DFT results

With r2SCAN, we obtain for ScMoOs2B2 [#189] a magnetic moment of 0.0 Bohr magnetons per atom.
With r2SCAN, we obtain for LiMg2Rh [#194] a ΔE_f of -0.2 eV/atom.